DFT results

| compound | system | theory | remark | Hf 4f core-level shift relative to the same atom in the defect-free structure [eV] |
|---|---|---|---|---|
| all-amorphous HfO<sub>2</sub>-on-SiO<sub>2</sub> stack | Hf atom (bonded to 1 H at 1.83 Å and 6 O at 2.05 to 2.38 Å; bonded to the added H; 0.1 Å into the amorphous SiO2 from the interface) at interstitial H (charge -1; 1.8 Å into the amorphous SiO2 from the interface) in a stack | r²SCAN ΔSCF on HSE06 geometries | atoms' shifts narrowly missed their lab check; one small model of the interface; the frozen core made Hf's shifts 21% too large in test molecules | -0.89 |